First-principles data

| formula | system | functional | remark | minimum bond distance r_min(Si–C) [Å] | maximum Si–C bond length [Å] | Si(adsorbate)-F(surface) bond distance [Å] | height above the topmost non-hydrogen atom of the adsorbate-free surface [Å] |
|---|---|---|---|---|---|---|---|
| GaN(10-10), with one F on each top Ga and one H on each top N | Si atom (in C3H9Si; bonded to 3 C, and to F of the surface) of reacted SiMe3Cl (split into C3H9FSi (with F from the slab, with no bond to the surface) and Cl (on Ga)), at a coverage of 1.01/nm² | r2SCAN+rVV10 | other products may be lower | 1.85 | 1.86 | 1.64 | 2.2 |